First-principles data

Task: estimate the scalar-relativistic MP2 result for the Cr–Tc pair (neutral atoms, isolated) (lowest electronic state found, head-on collision, by centre-of-mass energy) (remark: not checked against measurements; less sure, as one determinant describes the pair poorly; far from CCSD(T), as second order isn't enough).
Answer: minimum internuclear distance at a collision energy of 1 eV 1.710 Å and minimum internuclear distance at a collision energy of 3 eV 1.355 Å

Q: What does DFT-r2SCAN give for a Zn atom (bonded to 4 O; 3.68 Å from the defect) (the lower in shift of 2 such) at an O vacancy holding one H (charge -1; as H on metal; the missing O was bonded to 1 Ga and 3 Zn; nearest metals Zn at 1.4 Å, Zn at 1.4 Å, Zn at 1.6 Å, Zn at 3.4 Å and Zn at 3.4 Å) in amorphous In-Ga-Zn oxide (In:Ga:Zn = 1:3:6) (remark: not checked against measurements; a learned potential made the glass; metals trap two of the electrons, and in HSE06 such forms are almost never as stable as charge +1; without the cell's charged background, about 0.2 eV higher per unit of positive charge; with the core hole its sign may differ)?
A: The Zn 1s binding energy shift without final-state effects, relative to the Zn average in the defect-free film is 0.01 eV and the defect-induced initial-state shift in the Zn 1s binding energy of the same atom is 0.08 eV.

Task: estimate the DFT-r2SCAN result for the $\mathrm{F_{O}}$-$\mathrm{V_{O}}$ complex in quartz (silica) (P3$_{2}$21, trigonal) (charge +1) (remark: such values missed their lab check; the frozen core may make Si's shifts 10 to 20% too large).
Answer: initial-state shift in Si 2p core-electron binding energy (ΔCEBE) from its perfect-crystal value, for a single atom 0.8 Å from the defect center 1.88 eV, initial-state shift in Si 2p core-electron binding energy (ΔCEBE) from its perfect-crystal value, for a single atom 2.2 Å from the defect center 1.07 eV, initial-state shift in Si 2p core-electron binding energy (ΔCEBE) from its perfect-crystal value, for a single atom 2.8 Å from the defect center 2.00 eV and initial-state shift in Si 2p core-electron binding energy (ΔCEBE) from its perfect-crystal value, for a single atom 3.6 Å from the defect center 0.89 eV

Task: estimate the DFT-r2SCAN result for an O atom (bonded to 2 In, 1 Ga and 1 Zn; 3.43 Å from the defect) at interstitial H (charge +1; as a hydroxyl; nearest metals Zn at 2.4 Å, In at 2.6 Å, In at 2.7 Å, Zn at 2.8 Å and Ga at 2.9 Å) in amorphous mixed oxide of indium, gallium and zinc in the atomic proportions 2:2:1 (remark: not checked against measurements; a learned potential made the glass; without the cell's charged background, about 0.2 eV higher per unit of positive charge; with the core hole its sign may differ).
Answer: O 1s binding energy shift without final-state effects, relative to the O average in the defect-free film 0.22 eV and defect-induced initial-state shift in the O 1s binding energy of the same atom 0.13 eV

Task: estimate the optB88-vdW//rev-vdW-DF2 result for cyclo[C(CH$_{3}$)(O)CHCHCHCH]* → CH$_{3}$C(O)CHCHCHCH* on Rh(211) (remark: the same calculation in rev-vdW-DF2 missed its lab check).
Answer: activation energy (E$_{a}$) relative to the adsorbed reactant state 0.85 eV

Task: estimate the RPBE-D3(0) on r2SCAN+rVV10 geometries result for one Ne atom on free-standing pristine graphene (remark: r2SCAN+rVV10 missed its lab check on the few such cases measured).
Answer: physisorption energy (negative if bound) -0.034 eV

Q: What does DFT-r2SCAN give for a missing N atom near the SiO$_{2}$-on-Si$_{3}$N$_{4}$ interface (6.2 Å into the amorphous Si3N4 from interface 2, at a site bonded to 3 Si, Fermi level at the VBM of amorphous Si3N4, against N2 molecules) (remark: one site in one model; not converged with the cell's size; not checked against measurements)?
A: The defect formation energy E$_{f}$ for q = -4 is 14.97 eV.

Q: What does B3LYP-D4/C-PCM give for the first transition state in the aqueous cleavage of the Si-O bond of Si(CH3)(OH)2-OSi(OH)3 (a cluster model of a low-k organosilicate) by H3PO4 (3 further explicit waters, etchant at 1 mol/L, associative path; at this point: Si-O forms)?
A: The silicon–oxygen separation along the bond to the leaving group is 1.672 Å, the absolute value of the imaginary frequency is 105 1/cm, the interatomic distance r(Si-O) for the developing bond is 2.236 Å and the entering group–reaction centre–leaving group angle is 82 degrees.

Task: estimate the HSE06 on r2SCAN geometries result for an excess Pb atom in non-crystalline InGaZnO$_{4}$ (charge +3, Fermi level at mid-gap, mean over cells' lowest sites) (remark: not checked against measurements; a learned potential made the glass).
Answer: dissolution energy with respect to a free Pb atom -3.97 eV

Q: What does DFT-PBEsol give for a rutile-based superlattice of TiO$_{2}$ and HfO$_{2}$ layered parallel to the (101) plane (1 and 1 cation planes in turn, stress-free, space group Pc, the ideal rutile cell's axes) (remark: the same calculation in PBEsol on the r2SCAN+rVV10 structure missed its lab check)?
A: The a-axis high-frequency permittivity ε$_{∞}$ is 5.47, the ε$_{∞}$ (E ∥ b) is 5.63 and the high-frequency relative permittivity parallel to the c axis is 6.36.

Q: What does rev-vdW-DF2 give for Ru4 cluster on defective freestanding 1L-MoS$_{2}$, with 1 of every 16 top-face S atoms missing (unreacted with the surface) (remark: the same calculation in r2SCAN+rVV10 missed its lab check; rests on an intact structure that is metastable against reacting with the surface)?
A: The energy of the heaped or upright form less the flat-lying form is -0.52 eV.

Task: estimate the PBEsol on rescaled r2SCAN geometries result for a self-supporting film (orientation (110), thickness 1.88 nm) of niobium (Im$\bar{3}$m, cubic) (8 atomic layers) (remark: this method missed its lab check on elements' work functions).
Answer: work function 4.61 eV

Task: estimate the r2SCAN-D4//ωB97X-D3(BJ) result for the gas-phase dissociative electron attachment e⁻ + Ga(allyl)Me2 → Ga(allyl)Me + CH3⁻ (remark: not checked against measurements).
Answer: thermochemical threshold at 0 K 3.05 eV

Task: estimate the r2SCAN+rVV10 result for a free-standing (110) film of 8 cation layers cut from monoclinic (P21/c) Hf0.5Zr0.5O2 (Hf and Zr in alternate planes, 1×2 cell, bare) (remark: the same calculation in HSE06 missed its lab check; the k-mesh can miss a band edge).
Answer: ionisation energy from the bulk band edge (face with the higher vacuum level) 6.16 eV and ionization energy from the bulk VBM at the surface with the lower vacuum level 6.11 eV

Task: estimate the RPBE result for Cu (Fm-3m) (under a constant hydrostatic tension of 2 GPa, in tension along [100], other stresses relaxed, stress and strain counted from the hydrostatic state).
Answer: tensile Cauchy stress σ at a strain of 1% 0.67 GPa, tensile Cauchy stress σ at a strain of 2.5% 1.78 GPa, tensile Cauchy stress σ at a strain of 5% 3.78 GPa, tensile Cauchy stress σ at a strain of 7.5% 5.92 GPa and tensile Cauchy stress σ at a strain of 10% 8.05 GPa

Q: What does r2SCAN on HSE06 geometries give for La on Hf's site in monoclinic HfO2 (P21/c) (charge +2, spin 3/2, about C1 symmetry, nucleus: O with 1 O at 2.09 Å and 4 Hf at 2.20 to 2.45 Å, 7.0 Å from the atom with the most spin) (remark: a lower, rearranged state exists)?
A: The ¹⁷O quadrupolar coupling constant C$_{Q}$ is -6.56 MHz and the local spin population from Voronoi analysis is 0.425 electrons.

Q: What does transition-state theory on optB88-vdW//r2SCAN+rVV10 give for the reaction Ru(tmm)(CO)3 → Ru(tmm)(CO)2* + CO* (Ru(tmm)(CO)3 = tricarbonyl(trimethylenemethane)ruthenium) at a full inhibitor layer of CF3COOH (bound by CF3COOH → C2O2F3* + ½ H2; 5.6 per nm²), less one molecule per cell, on bare TiN(100) surface (1.78 nm² cell, gas at 10 Pa) (remark: not checked against measurements; from a constrained structure, not a true saddle; with estimated vibrations)?
A: The lg(k$_{rev}$/s⁻¹), T = 250 °C is 10.9.

Task: estimate the HISS result for O$_{2}$ as a molecular interstitial in an amorphous oxide with cation composition In:Ga = 3:1 (at a site beside a void where it rests at charge 0 as a triplet O2 molecule, with O bonded to no metal, and O bonded to no metal, Fermi level at the conduction band minimum, against O2 gas) (remark: a learned potential made the glass; not checked against measurements, and a related check on crystals missed; without dispersion; one site in one model).
Answer: E^f (q = 0) 1.22 eV, E^f (q = -1) 0.65 eV and E^f (q = -2) -0.27 eV

Task: estimate the RPBE//rev-vdW-DF2 result for the reaction Ru(EtCp)2(g) + 5 CH3CH2OH(g) → Ru(s) + 5 CH3CHO(g) + 7 C2H4(g) (remark: this method missed its lab check, putting depositions too far uphill).
Answer: reaction energy (electronic) 4.85 eV, free energy change of the reaction at 200 °C, 1 bar of each gas -1.01 eV, free energy change of the reaction at 300 °C, 1 bar of each gas -2.05 eV and free energy change of the reaction at 400 °C, 1 bar of each gas -3.09 eV

Task: estimate the PBEsol + Boltzmann transport result for CuAu-type LiBi (remark: the same calculation in r2SCAN missed its lab check).
Answer: phonon-limited electrical resistivity along a at 673 K 17.3 μΩ·cm, electrical resistivity due to phonon scattering at 673 K, current along c 44.7 μΩ·cm and direction-averaged phonon-limited resistivity at 673 K 21.7 μΩ·cm

Task: estimate the B2GP-PLYP-D3(BJ)//ωB97X-D3(BJ) result for the gas-phase dissociative ionization e⁻ + AsHBr → AsH + Br⁺ + 2 e⁻ (remark: not checked against measurements).
Answer: thermochemical threshold at 0 K 14.24 eV

Task: estimate the PBE0-D3(BJ)//ωB97X-D3(BJ) result for the gas-phase SiH2I2···AlCl3 adduct formed prior to ligand exchange to SiHClI2 and AlHCl2 (singlet spin state) (remark: not checked against measurements).
Answer: enthalpy relative to the separated reactants at 298 K -50.4 kJ/mol

Q: What does r2SCAN + a Boltzmann size-effect model give for half-Heusler MgCuSn (averaged over orientations, single crystal with fully diffuse surfaces) (remark: not checked against measurements; its bulk resistivity comes from a calculation that missed its lab check)?
A: The resistivity of a 5 nm wide square wire at 295 K is 26.4 μΩ·cm, the resistivity of a 10 nm wide square wire at 295 K is 16.1 μΩ·cm, the resistivity of a 20 nm wide square wire at 295 K is 10.8 μΩ·cm and the resistivity of a 50 nm wide square wire at 295 K is 7.67 μΩ·cm.

Task: estimate the transition-state theory with Eckart tunneling on ωB97M-V//ωB97X-D3(BJ) result for the gas-phase ligand exchange IrF6 + TiCl4 → IrClF5 + TiCl3F (remark: not checked against measurements; strong spin-orbit coupling is left out).
Answer: base-10 logarithm of the high-pressure-limit probability of reaction per collision at 100 °C -13.3, base-10 logarithm of the high-pressure-limit probability of reaction per collision at 200 °C -11.3, base-10 logarithm of the high-pressure-limit probability of reaction per collision at 300 °C -10.0 and base-10 logarithm of the high-pressure-limit probability of reaction per collision at 400 °C -9.1